{"formula": "MoRu₃Al₂ intermetallic", "sg": "Cmmm, No. 65", "xc": "PET-OMat-S (machine-learned potential)", "shear modulus (Hill average) [GPa]": 96.40, "Young's modulus (Hill average) [GPa]": 252.4, "Poisson's ratio (Hill average)": 0.309, "longitudinal speed of sound in a polycrystal [km/s]": 6.253, "transverse speed of sound in a polycrystal [km/s]": 3.287, "elastic Debye temperature [K]": 453.5}
{"formula": "Br₆GeRbSc", "sg": "P312, No. 149", "xc": "DFT (PBEsol)", "shear modulus (Hill average) [GPa]": 4.93, "Young's modulus (Hill average) [GPa]": 13.17, "elastic constant C11 [GPa]": 27.26, "elastic constant C12 [GPa]": 15.50, "elastic constant C13 [GPa]": 9.69, "elastic constant C33 [GPa]": 11.77}
{"formula": "Al₃AsP₂", "sg": "C222, No. 21", "xc": "PET-OMat-S (machine-learned potential)", "shear modulus (Hill average) [GPa]": 44.37, "Young's modulus (Hill average) [GPa]": 111.7, "Poisson's ratio (Hill average)": 0.259, "Vickers hardness (empirical estimate) [GPa]": 6.700, "longitudinal speed of sound in a polycrystal [km/s]": 7.009, "transverse speed of sound in a polycrystal [km/s]": 3.998}
{"formula": "Al₃As₅BIn", "sg": "R3m, No. 160", "xc": "PET-OMat-S (machine-learned potential)", "shear modulus (Hill average) [GPa]": 35.48, "Young's modulus (Hill average) [GPa]": 90.46, "elastic constant C11 [GPa]": 111.6, "elastic constant C12 [GPa]": 42.18, "elastic constant C13 [GPa]": 37.69, "elastic constant C33 [GPa]": 147.5}
{"formula": "Ag₅Sn intermetallic", "sg": "C2, No. 5", "xc": "MACE-MPA-0 (machine-learned potential)", "shear modulus (Hill average) [GPa]": 19.01, "Young's modulus (Hill average) [GPa]": 51.92, "elastic constant C11 [GPa]": 91.33, "elastic constant C12 [GPa]": 59.19, "elastic constant C13 [GPa]": 44.97, "elastic constant C33 [GPa]": 98.64}
{"formula": "BGaIn₂P₃Sb", "sg": "Amm2, No. 38", "xc": "DFT (PBEsol)", "shear modulus (Hill average) [GPa]": 41.03, "Young's modulus (Hill average) [GPa]": 104.1, "highest zone-centre vibration of the computed cell [cm⁻¹]": 590.7, "energy of mixing from In3BP3Sb and Ga3BP3Sb in the Amm2 structure [meV/atom]": 28.03, "Poisson's ratio (Hill average)": 0.269, "Vickers hardness (empirical estimate) [GPa]": 6.195}
{"formula": "B₃InP₂Sb₂", "sg": "P3m1, No. 156", "xc": "PET-OMat-S (machine-learned potential)", "shear modulus (Hill average) [GPa]": 59.83, "Young's modulus (Hill average) [GPa]": 146.6, "elastic constant C11 [GPa]": 159.1, "elastic constant C12 [GPa]": 45.85, "elastic constant C13 [GPa]": 42.85, "elastic constant C33 [GPa]": 228.6}
{"formula": "Ca2Al3Ge", "sg": "P-6m2", "xc": "SevenNet-0 (machine-learned potential)", "remark": "doubtful: it relaxed to a cell whose proportions differ from the given one's by over 8%", "shear modulus (Hill average) [GPa]": 15.00, "Young's modulus (Hill average) [GPa]": 39.74, "elastic constant C11 [GPa]": 83.10, "elastic constant C12 [GPa]": 43.63, "elastic constant C13 [GPa]": 32.12, "elastic constant C33 [GPa]": 30.06}
{"formula": "CaHInSi", "sg": "P3m1, No. 156", "xc": "DFT (PBEsol)", "shear modulus (Hill average) [GPa]": 33.30, "Young's modulus (Hill average) [GPa]": 81.62, "elastic constant C11 [GPa]": 126.8, "elastic constant C12 [GPa]": 43.01, "elastic constant C13 [GPa]": 23.11}
{"formula": "Ge₂SbTi₃Zr₃", "sg": "P6̄2m, No. 189", "xc": "MACE-MPA-0 (machine-learned potential)", "shear modulus (Hill average) [GPa]": 71.38, "Young's modulus (Hill average) [GPa]": 182.7, "elastic constant C11 [GPa]": 228.8, "elastic constant C12 [GPa]": 99.43, "elastic constant C13 [GPa]": 101.8, "elastic constant C33 [GPa]": 185.4}
{"formula": "Cd4ZnHgSe6", "sg": "P1", "xc": "Stillinger-Weber (force field)", "shear modulus (Hill average) [GPa]": 28.98, "Young's modulus (Hill average) [GPa]": 74.09, "highest zone-centre vibration of the computed cell [cm⁻¹]": 296.8, "energy of mixing from Cd2HgSe3 and Cd2ZnSe3 in the Cc structure [meV/atom]": 2.383, "Poisson's ratio (Hill average)": 0.279, "longitudinal speed of sound in a polycrystal [km/s]": 3.927}
{"formula": "sodium lithium nickel oxide (NaLiNi₂O₄)", "sg": "P1̄, No. 2", "xc": "PET-OMat-S (machine-learned potential)", "shear modulus (Hill average) [GPa]": 71.65, "Young's modulus (Hill average) [GPa]": 176.3, "highest zone-centre vibration of the computed cell [cm⁻¹]": 580.5, "energy of mixing from NaNiO2 and LiNiO2 in the P21/c structure [meV/atom]": 18.37, "Poisson's ratio (Hill average)": 0.231, "longitudinal speed of sound in a polycrystal [km/s]": 6.660}
{"formula": "CaAg4Zn2", "sg": "I4/mmm", "xc": "MACE-MPA-0 (machine-learned potential)", "shear modulus (Hill average) [GPa]": 19.01, "Young's modulus (Hill average) [GPa]": 51.65, "elastic constant C11 [GPa]": 81.46, "elastic constant C12 [GPa]": 59.49, "elastic constant C13 [GPa]": 34.83, "elastic constant C33 [GPa]": 126.6}
{"formula": "thallium tantalum telluride (Tl₃TaTe₄)", "sg": "I4̄3m, No. 217", "xc": "DFT (PBEsol)", "shear modulus (Hill average) [GPa]": 5.85, "Young's modulus (Hill average) [GPa]": 16.09, "elastic constant C11 [GPa]": 38.95, "elastic constant C12 [GPa]": 13.02, "elastic constant C44 [GPa]": 3.20}
{"formula": "MgTiIr2", "sg": "Fm-3m", "xc": "DFT (PBEsol)", "shear modulus (Hill average) [GPa]": 117.0, "Young's modulus (Hill average) [GPa]": 297.3, "elastic constant C11 [GPa]": 352.6, "elastic constant C12 [GPa]": 148.4, "elastic constant C44 [GPa]": 128.1, "Poisson's ratio (Hill average)": 0.271}
{"formula": "GeBiTe3", "sg": "R-3", "xc": "rVV10", "shear modulus (Hill average) [GPa]": 13.94, "Young's modulus (Hill average) [GPa]": 35.69, "elastic constant C11 [GPa]": 57.81, "elastic constant C12 [GPa]": 18.48, "elastic constant C13 [GPa]": 17.69, "elastic constant C33 [GPa]": 31.12}
{"formula": "ScTi₅ intermetallic", "sg": "P6̄2m, No. 189", "xc": "PET-MAD-S 1.6 (machine-learned potential)", "shear modulus (Hill average) [GPa]": 24.01, "Young's modulus (Hill average) [GPa]": 66.24, "elastic constant C11 [GPa]": 120.1, "elastic constant C12 [GPa]": 89.92, "elastic constant C13 [GPa]": 60.00, "elastic constant C33 [GPa]": 163.6}
{"formula": "AlAs₄B₂In", "sg": "Pmm2, No. 25", "xc": "PET-OMat-S (machine-learned potential)", "shear modulus (Hill average) [GPa]": 48.11, "Young's modulus (Hill average) [GPa]": 120.8, "Poisson's ratio (Hill average)": 0.256, "Vickers hardness (empirical estimate) [GPa]": 7.265, "longitudinal speed of sound in a polycrystal [km/s]": 5.481, "transverse speed of sound in a polycrystal [km/s]": 3.139}
{"formula": "Fr2RbH3", "sg": "I4/mmm", "xc": "PET-MAD-S 1.6 (machine-learned potential)", "shear modulus (Hill average) [GPa]": 7.58, "Young's modulus (Hill average) [GPa]": 19.11, "elastic constant C11 [GPa]": 22.69, "elastic constant C12 [GPa]": 9.15, "elastic constant C13 [GPa]": 8.16, "elastic constant C33 [GPa]": 23.36}
{"formula": "V₆PtZn intermetallic", "sg": "Pm3̄, No. 200", "xc": "MACE-MPA-0 (machine-learned potential)", "shear modulus (Hill average) [GPa]": 62.18, "Young's modulus (Hill average) [GPa]": 164.5, "elastic constant C11 [GPa]": 254.4, "elastic constant C12 [GPa]": 104.9, "elastic constant C44 [GPa]": 54.98, "Poisson's ratio (Hill average)": 0.323}
{"formula": "gallium indium aluminum nitride (Ga₄InAl₂N₇)", "sg": "R3m, No. 160", "xc": "PET-MAD-S 1.6 (machine-learned potential)", "shear modulus (Hill average) [GPa]": 144.5, "Young's modulus (Hill average) [GPa]": 362.2, "elastic constant C11 [GPa]": 490.7, "elastic constant C12 [GPa]": 152.8, "elastic constant C13 [GPa]": 90.13, "elastic constant C33 [GPa]": 552.7}
{"formula": "VCuPd₂ intermetallic", "sg": "I4̄m2, No. 119", "xc": "MACE-MPA-0 (machine-learned potential)", "shear modulus (Hill average) [GPa]": 65.81, "Young's modulus (Hill average) [GPa]": 174.4, "elastic constant C11 [GPa]": 218.5, "elastic constant C12 [GPa]": 155.1, "elastic constant C13 [GPa]": 130.8, "elastic constant C33 [GPa]": 228.7}
{"formula": "La6IrO12", "sg": "R-3", "xc": "MACE-MPA-0+D3(BJ) (machine-learned potential)", "shear modulus (Hill average) [GPa]": 46.55, "Young's modulus (Hill average) [GPa]": 123.5, "elastic constant C11 [GPa]": 182.8, "elastic constant C12 [GPa]": 96.15, "elastic constant C13 [GPa]": 81.23, "elastic constant C33 [GPa]": 183.1}
{"formula": "NbCd2Ag", "sg": "P4/mmm", "xc": "PET-OMAD-S (machine-learned potential)", "shear modulus (Hill average) [GPa]": 30.64, "Young's modulus (Hill average) [GPa]": 83.98, "elastic constant C11 [GPa]": 177.0, "elastic constant C12 [GPa]": 67.75, "elastic constant C13 [GPa]": 99.05, "elastic constant C33 [GPa]": 107.8}